DFT results

1. monoclinic HfO2 in P21/c, lithium at an interstitial site (Li(i)), charge 0, spin 1/2, about C1 symmetry, nucleus: Hf with 7 O at 2.03 to 2.25 Å, 3.65 Å from the atom with the most spin: r2SCAN on HSE06 geometries (remark: hardly checked against measurements for such a metal; this charge is never the stable one; the orbital term is left out, and may be large; the isotropic part lacks core polarization) A_iso(¹⁷⁷Hf) 7.46 MHz, dipolar ¹⁷⁷Hf hyperfine coupling constant T (A∥ = a_iso + 2T) -0.33 MHz